At the LDA on r2SCAN+rVV10 geometries level, a freestanding ZrO2 membrane with (010) faces and 8 cation layers, derived from the polar oIII polymorph (Pca2_1) (polarization along c, H2O adsorbed on both sides, 2 per side per 27 Å² surface cell) (remark: not checked against measurements) shows an energy relative to the bulk monoclinic (P21/c) phase and free H2O at 0 K of -54.0 meV per cation and an energy of the crystal that it was cut from relative to the bulk monoclinic (P21/c) phase of 40.1 meV per cation. At the one-shot HSE06 on r2SCAN+rVV10 orbitals and geometries level, a vacuum-separated HfO2 (111) slab containing 5 cation planes and constructed from the nonpolar orthorhombic structure (space group Pbcn) (orientation given for a 4.9 × 5.7 × 5.2 Å bulk cell, each surface carrying 4 adsorbed H2O per 48 Å²) (remark: not checked against measurements) shows an energy relative to the bulk monoclinic (P21/c) phase and free H2O at 0 K of -6.0 meV per cation and an energy of the crystal that it was cut from relative to the bulk monoclinic (P21/c) phase of 65.4 meV per cation. At the LDA on r2SCAN+rVV10 geometries level, a free-standing (110) slab of tetragonal (P42/nmc) Hf0.5Zr0.5O2 with 6 cation layers (indexed with a = 3.6 Å, b = 3.6 Å, c = 5.2 Å, alternating Hf/Zr layers, coverage of 2 H2O per 26 Å² surface cell on each side) (remark: not checked against measurements; it may have no barrier to the lower form; only metastable) shows an energy relative to the bulk monoclinic (P21/c) phase and free H2O at 0 K of -94.0 meV per cation.